Formula  System  Theory  Remark  Cu-N bond length in the transition state (breaking bond) [Å]  abs(ν_imag) at the TS, rigid slab [cm-1]  Total net Bader charge of the adsorbed species in the TS geometry [e]  Zero-point energy correction to the forward activation energy [eV]
reaction Cu(iPr-amd)* → Cu* + iPr-amd* on Al-terminated θ-CuAl2(001) precovered with 2.7 CH3CH(CH2)CH3 per nm²  1.83 nm² cell, iPr-amd: N,N'-diisopropylacetamidinate  rev-vdW-DF2  the surface itself rearranges; counts from the reactant's rearranged layer; the search may have missed a lower arrangement of the layer  2.70  24  -1.68  -0.02